Crystal & Space group & Case & Functional & Volume [Å³/atom] \\
\hline
MnBi2Se2Te2 & #160 & -1% biaxial strain in the (0001) plane & MACE-MPA-0+D3(BJ) (machine-learned potential) & 28 \\